{"formula": "C (carbon)", "sg": "No. 227", "case": "Sn replacing C at the 90° Lomer dislocation, Burgers vector 1/2⟨110⟩, line along ⟨110⟩, glide plane (001), core structure: 5/7 ring, one defect per 10.1 Å of line", "xc": "r2SCAN", "remark": "the crystal between the cell's cores is strongly sheared", "shortest interatomic distance to Sn at the core in charge state 0 [Å]": 1.99, "net atomic charge of Sn at the dislocation core from Löwdin population analysis, charge state 0 [e]": 1.22, "lowest-energy site to core center distance (q = 0) [Å]": 1.3, "excess Voronoi cell volume in the defect-free core at its preferred segregation site (charge state 0) [%]": 29.4}